{"formula": "MoO(OH)* → MoO* + OH* on Si-terminated Mo3Si(110)", "xc": "rev-vdW-DF2", "length of the breaking Mo-O bond in the transition state [Å]": 3.41, "absolute value of the transition-state imaginary frequency, frozen slab [cm⁻¹]": 64, "Q_ads^TS (Bader, net) [e]": -1.52, "ZPE difference between transition state and initial state [eV]": -0.03}
{"formula": "*MoOF3 → *MoF3 + *O over Mo(110)", "xc": "rev-vdW-DF2", "remark": "the saddle has no imaginary mode on a rigid slab; an earlier saddle may be higher", "length of the breaking Mo-O bond in the transition state [Å]": 2.86, "Q_ads^TS (Bader, net) [e]": -1.72, "ZPE difference between transition state and initial state [eV]": -0.02}
{"formula": "MoO(OH)Cl2* dissociation to MoOCl2* + OH* on Si-terminated MoSi2(112) (tetragonal phase)", "xc": "rev-vdW-DF2", "length of the breaking Mo-O bond in the transition state [Å]": 2.92, "absolute value of the transition-state imaginary frequency, frozen slab [cm⁻¹]": 107, "Q_ads^TS (Bader, net) [e]": -2.53, "ZPE difference between transition state and initial state [eV]": -0.01}
{"formula": "the reaction MoO(NH)(OH)* + H* → MoO(NH)* + H2O* on Mo/N-terminated β-Mo2N(001)", "xc": "rev-vdW-DF2", "length of the breaking Mo-O bond in the transition state [Å]": 3.39, "O···H distance in the TS geometry (bond making) [Å]": 1.34, "absolute value of the transition-state imaginary frequency, frozen slab [cm⁻¹]": 1290, "Q_ads^TS (Bader, net) [e]": -1.33, "ZPE difference between transition state and initial state [eV]": -0.06}
{"formula": "the reaction MoOCl4* → MoCl4* + O* on Si-terminated Mo5Si3(110)", "xc": "rev-vdW-DF2", "remark": "it probably has a faster way to split; further bonds break past the saddle", "length of the breaking Mo-O bond in the transition state [Å]": 2.34, "absolute value of the transition-state imaginary frequency, frozen slab [cm⁻¹]": 187, "Q_ads^TS (Bader, net) [e]": -2.44, "ZPE difference between transition state and initial state [eV]": -0.02}